Simulation summary

Al_5 adsorbed on 4H-SiC(0001) precovered with 1 ML of H (one atop each topmost Si), lowest form found, unreacted with the surface | rev-vdW-DF2 (remark: the same calculation in r2SCAN+rVV10 missed its lab check; a larger cell may hold a lower, longer shape; rests on an intact structure that is metastable against reacting with the surface) | energy released per atom when isolated adatoms aggregate into the cluster (positive if exothermic): 1.42 eV | energy required to detach a single atom from the cluster onto the bare surface as an isolated adatom: 1.97 eV | E/atom above the bulk metal: 1.53 eV | average binding energy per atom of the supported cluster, free-atom reference (positive = bound): 1.82 eV | fragmentation energy, N → 3 + 2 atoms, both fragments adsorbed: 2.89 eV
adsorbed W cluster of size n = 6 on Ag(111), lowest form found, unreacted with the surface | r2SCAN+rVV10 (remark: this method missed its lab check; rests on an intact structure that is metastable against reacting with the surface) | energy released per atom when isolated adatoms aggregate into the cluster (positive if exothermic): 3.04 eV | energy required to detach a single atom from the cluster onto the bare surface as an isolated adatom: 3.62 eV | E/atom above the bulk metal: 2.97 eV | average binding energy per atom of the supported cluster, free-atom reference (positive = bound): 5.39 eV | fragmentation energy, N → 4 + 2 atoms, both fragments adsorbed: 4.52 eV | fragmentation energy, N → 3 + 3 atoms, both fragments adsorbed: 3.85 eV